Calculated properties

A neutral vacant In site in orthorhombic ordered In0.5Ga0.25Al0.25N (Amm2) (32-atom supercell) was studied in BEEF-vdW, where its total spin magnetic moment of the cell equals 3.001 μ_B and its largest atomic spin magnetic moment equals 0.519 μ_B.

Within TM, Al at the Ge position (site 1 of 2) in monoclinic ordered Zr0.5Ti0.5GeO4 (P2) (1/4 substitution) is found to have a calculated largest energy gap near the Fermi level of 2.797 eV and a calculated E_gap (HOMO-LUMO) of 0.000 eV.

Within HSE06, P substituting for O (site 2 of 3) in Sr2Hf3O8 (C2/m) (1 in 16) is found to have a calculated largest energy gap near the Fermi level of 2.112 eV, a calculated E_gap (HOMO-LUMO) of 1.728 eV, a total spin magnetic moment of the cell of 1 μ_B and a largest atomic spin magnetic moment of 0.533 μ_B.

Within vdW-DF3-opt2, tetragonal FeIr3La2P4 (P-4m2) is found to have a mean density of states in a window of roughly ±0.4 eV centred on E_F of 0.548 states/eV per atom.

Ca at the Pt position in rhombohedral CoO2Pt (R-3m) (Ca doping level: 7.69%) was studied in r2SCAN, where its mean density of states in a window of roughly ±0.4 eV centred on E_F equals 0.119 states/eV per atom.

The (110) surface of NaAlF4 (Cmcm) (3.5 Å film) was studied in HSE06, where its calculated min. direct gap equals 8.185 eV.

Within r2SCAN+rVV10, a sheet of La2GeI2 (P-3m1) (3 layers) is found to have an electron effective mass of 0.30 mₑ.

Within r2SCAN+D3(BJ), orthorhombic yttrium monosilicide (Cmcm) is found to have a mean density of states in a window of roughly ±0.4 eV centred on E_F of 0.553 states/eV per atom.

tetragonal PS2Sc4Si (I-4m2) was studied in MACE-MPA-0 (machine-learned potential), where its lowest q = 0 optical phonon frequency ν_opt (minus sign if imaginary) equals 117.3 cm⁻¹.

The (11-20) surface of Y2Ga2Se (R-3m) (6.1 Å film) was studied in rSCAN, where its mean density of states in a window of roughly ±0.2 eV centred on E_F equals 0.638 states/eV per atom.

orthorhombic CoSiZr (Pnma) was studied in HSE06, where its mean density of states in a window of roughly ±0.4 eV centred on E_F equals 0.484 states/eV per atom.

Within HSE06, Co at the Al position (4-fold site) in monoclinic ordered MgIn0.5Al1.5O4 (C2/m) (1/6 substitution) (remark: doubtful) is found to have a calculated largest energy gap near the Fermi level of 2.815 eV.